Simulation summary

CuAlI4 (I-4) by DFT-PBEsol -> electron effective mass m* 0.35 m0